DFT results

iron manganese silicide (Fe₂MnSi) in Fm-3m, cubic, (100) face / DFT (r2SCAN) / surface energy: 2.23 J/m²
barium copper germanide (BaCu₂Ge) in Pmmn, orthorhombic, (100) face / DFT (r2SCAN) / surface energy: 0.76 J/m²
tantalum phosphide (101) (I4₁md) on a lutetium phosphate (100) (I4₁/amd) substrate / r2SCAN+rVV10 with HSE06 band edges (remark: this method failed a lab check: a barrier's change between two metals on one substrate) / electron barrier: 3.54 eV / hole barrier: 4.75 eV
zirconium monotelluride (10-10) (P-6m2)/iron trigallide (001) (P4₂/mnm) / r2SCAN+rVV10 / shortest distance across: 2.76 Å / interface dipole: 0.545 eV